Q: What does r2SCAN meta-GGA give for Cu substituting for Sn in chalcopyrite ZnSnP2 (I-42d) (1 in 8) (remark: doubtful)?
A: The ΔE_sub is 1.97 eV.

Q: What does HSE06 hybrid DFT give for ordered CuS₀.₅Te₀.₅ (I-42d)?
A: The computed E_gap is 0.00 eV.

Q: What does r2SCAN meta-GGA give for nickel at the cobalt position in CoRuCaSi₂ (I-4m2) (1 in every 5 substituted)?
A: The electronic DOS in a window of about ±0.4 eV centered on the Fermi energy is 0.449 states/eV per atom.

Q: What does DFT (PBEsol) give for ordered Zr₀.₅Ti₁.₅V₃Ir (R3m)?
A: The K0 is 198 GPa.

Q: What does HSE06+D3(BJ) give for ZnSnCdO₃ (P2₁/m)?
A: The computed maximum gap around the Fermi energy is 1.679 eV and the computed ε(lowest unoccupied) − ε(highest occupied) is 1.679 eV.

Q: What does r2SCAN meta-GGA give for Ni₃Sc₂Y (P4/mmm)?
A: The unit-cell parameter a is 3.216 angstrom, the c is 9.692 angstrom, the density is 5.879 g/cm³, the mean nearest-neighbour (NN) spacing is 2.742 angstrom and the min. internuclear distance is 2.691 angstrom.

Task: estimate the PET-OMat-S (machine-learned potential) result for Ag₃Ni₅ (Cmmm).
Answer: average volume per atom 13.3 Å³ per atom

Task: estimate the DFT (PBEsol) result for tin at the gallium position (site 2 of 2) in Ga₂MnS₂Se₂ (P1) (1 in every 10 substituted).
Answer: total spin moment per cell 24 μ_B and largest single-site spin moment (m_max) 4.113 μ_B

Q: What does r2SCAN meta-GGA give for copper at the iridium position in L12 Ir₃Ti (Pm-3m) (1 in every 24 substituted)?
A: The electronic DOS in a window of about ±0.4 eV centered on the Fermi energy is 0.673 states/eV per atom.

Task: estimate the HSE12s result for Zr6RuTe2 (P-62m).
Answer: K0 127 GPa

Q: What does HSE06 hybrid DFT give for C substituting for N in YTiNO2 (I212121) (1 in 8) (remark: doubtful: it includes the strain energy of another functional's geometry)?
A: The ΔE_sub is 4.36 eV.

Q: What does HSE06 hybrid DFT give for bismuth at the arsenic position in Sr₂As (I4/mmm) (1 in every 10 substituted) (remark: doubtful: it includes the strain energy of another functional's geometry)?
A: The ΔE_sub is 0.44 eV.